DFT results

Calculations on the model's 10 Ru atoms bonded to nine Ru and one Hf in the electrode in a stack of amorphous HfO2 film between (0001)-oriented ruthenium electrodes with PBEsol on r²SCAN geometries (remark: atoms' shifts narrowly missed their lab check; one small model of the interface; the stack has a lower, rebuilt form) yield a mean initial-state Ru 3d binding energy shift relative to the electrode-interior average of -0.41 eV, a minimum Ru 3d initial-state CLS with respect to the average line position in the electrode interior of -0.51 eV and a maximum Ru 3d initial-state CLS with respect to the average line position in the electrode interior of -0.29 eV.